{"formula": "Zn3BeSe4", "sg": "No. 215", "xc": "DFT-r2SCAN", "E_form [eV per atom]": -0.85}
{"formula": "Zn4TeSe2S", "sg": "No. 121", "xc": "DFT-HSE06", "E_form [eV per atom]": -0.81}
{"formula": "trirutile-type Al2TeO6", "xc": "DFT-HSE06", "E_form [eV per atom]": -2.22}
{"formula": "Sr3Cu2O4Cl2", "sg": "No. 139", "xc": "r²SCANh", "E_form [eV per atom]": -2.24}
{"formula": "Pd7Se2", "sg": "No. 14", "xc": "DFT-r2SCAN", "E_form [eV per atom]": -0.17}
{"formula": "SrSb2O(BO3)2", "sg": "No. 176", "xc": "r²SCAN+rVV10", "E_form [eV per atom]": -2.28}
{"formula": "Co2Al2Si", "sg": "No. 164", "xc": "DFT-r2SCAN", "E_form [eV per atom]": -0.45}
{"formula": "GaCrTeO6", "sg": "No. 102", "xc": "r²SCAN+U", "E_form [eV per atom]": -1.84}
{"formula": "Cu3PSe2S2", "sg": "C2", "xc": "DFT-r2SCAN", "E_form [eV per atom]": -0.28}
{"formula": "Cu3HfTe4", "sg": "No. 26", "xc": "rev-vdW-DF2", "E_form [eV per atom]": -0.28}
{"formula": "ScGa3N4", "sg": "No. 8", "xc": "DFT-HSE06", "E_form [eV per atom]": -0.80}
{"formula": "CuGaTeS", "sg": "No. 24", "xc": "DFT-r2SCAN", "E_form [eV per atom]": -0.46}